{"compound": "SnSTe", "space_group": "C2/m", "method": "rev-vdW-DF2", "remark": "doubtful: it includes the strain energy of another functional's geometry", "energy of formation [eV/atom]": -0.25}
{"compound": "TiZn", "space_group": "P4/mmm", "method": "optB88-vdW", "calculated band gap [eV]": 0.00}
{"compound": "NiAl3", "space_group": "Pmmm", "method": "HSE06", "remark": "doubtful", "mean Fermi velocity [10⁵ m/s]": 8.494}
{"compound": "Rb5CuSbAs", "space_group": "R3m", "system": "lattice fixed to that of Cs5CuSbAs", "method": "LDA", "remark": "doubtful: the gap is so narrow that the bands may be crossed or inverted", "calculated band gap [eV]": 0.03}
{"compound": "FeCuC5N6O", "space_group": "I4mm", "system": "+1.2% biaxial strain in the (001) plane", "method": "WC", "largest spin moment on one atom [μB]": 0.637}
{"compound": "BeAg2GeTe3Se", "space_group": "P1", "method": "PET-OMAD-S (machine-learned potential)", "lowest optical phonon at the zone centre (negative if imaginary) [cm⁻¹]": 28.05}
{"compound": "Mg6In2N", "space_group": "Fm-3m", "method": "GGA-PBEsol", "volume [Å³/atom]": 19.1}
{"compound": "ordered Cd0.8Zn0.2S0.4Se0.6", "space_group": "Imm2", "method": "r²SCAN+SOC", "energy of formation [eV/atom]": -0.80}
{"compound": "Cr3WSb8", "space_group": "P422", "method": "HSE06", "net moment [μB/atom]": 0.87}
{"compound": "Hf4PtAg", "space_group": "P4/mmm", "method": "r²SCAN", "lowest optical phonon at the zone centre (negative if imaginary) [cm⁻¹]": 59.38}
{"compound": "SrCd2Bi2", "space_group": "C2/m", "system": "lattice fixed to that of SrZn2Bi2", "method": "r²SCAN", "mean distance to the nearest neighbour [Å]": 2.964, "mean distance from the Cd site to its 4 nearest neighbours [Å]": 2.909}
{"compound": "Mg3RhAg2", "space_group": "P4/mmm", "method": "PET-OMAD-S (machine-learned potential)", "bulk modulus [GPa]": 79}
{"compound": "L12-ordered Ni3Co", "method": "PET-OMat-S (machine-learned potential)", "volume [Å³/atom]": 10.8}
{"compound": "RbCu3SSe", "space_group": "P3m1", "method": "HSE03", "volume [Å³/atom]": 27.8}
{"compound": "ordered Mg0.25Cd0.75S0.5Se0.5", "space_group": "R-3m", "method": "PET-OMAD-S (machine-learned potential)", "volume [Å³/atom]": 20.5}
{"compound": "Sn2Se", "space_group": "P63/mmc", "method": "r²SCAN", "density [g/cm³]": 6.599, "mean distance to the nearest neighbour [Å]": 2.957, "lattice constant a [Å]": 3.775, "lattice constant c [Å]": 12.90, "mean distance from the Sn site to its 6 nearest neighbours [Å]": 3.119}
{"compound": "TeS", "space_group": "P1", "system": "(001) in-plane biaxial strain of -1%", "method": "r²SCAN", "remark": "doubtful: it relaxed to a cell whose proportions differ from the given one's by over 8%", "static permittivity": 12.5}
{"compound": "WAlO4", "space_group": "Cmmm", "system": "(010) in-plane biaxial strain of +3.6%", "method": "r²SCAN", "lattice constant a [Å]": 6.561, "lattice constant b [Å]": 6.504, "lattice constant c [Å]": 2.929, "density [g/cm³]": 7.303, "mean distance to the nearest neighbour [Å]": 1.903, "shortest distance from Al to its first shell of neighbours [Å]": 1.865, "experiment": "unstrained WAlO4 (C2/m): density = 7.69 g/cm³ (single crystal)"}
{"compound": "KInO2", "space_group": "P63/mmc", "method": "PBE0", "lowest optical phonon at the zone centre (negative if imaginary) [cm⁻¹]": 51.97}
{"compound": "MgHgBeS3", "space_group": "Imm2", "system": "-3% biaxial strain in the (001) plane", "method": "HSEsol+SOC", "lowest optical phonon at the zone centre (negative if imaginary) [cm⁻¹]": 37.18}
{"compound": "CuAgZnSiSTe3", "space_group": "P1", "system": "(001) in-plane biaxial strain of +1.6%, no out-of-plane cell relaxation", "method": "HSE06", "lowest optical phonon at the zone centre (negative if imaginary) [cm⁻¹]": 49.12}
{"compound": "TiNb2Sb", "space_group": "P42/mmc", "method": "LDA", "density of states within about 0.2 eV of the Fermi level [states/eV per atom]": 1.312}
{"compound": "ordered Cs0.5Rb0.5AlS2", "space_group": "C2", "system": "-2% axial strain in the [010] direction", "method": "HSE06", "calculated smallest direct gap [eV]": 4.489}
{"compound": "Ba2MgO3", "space_group": "Immm", "method": "WC", "remark": "doubtful: it includes the strain energy of another functional's geometry", "energy of formation [eV/atom]": -2.36}